Computed values

[a mean-field microkinetic model on RPBE//rev-vdW-DF2 (worse than guessing on published processes)] thermal atomic layer deposition of Pt on Pt(111) using Pt(CH₂CHCH₂)₂, HI and H₂, pulsed in that order, doses: 10 Pa for 2 s then 100 Pa for 10 s then 100 Pa for 10 s, with 5 s purges (remark: this model missed its lab check; the precursor already loosens a ligand as it lands; the model has no sink for the precursor's carbon, so any that stays limits growth; no sign that the precursor is stable): highest temperature of the ALD window (scanned from 50 to 400 °C) = 125 °C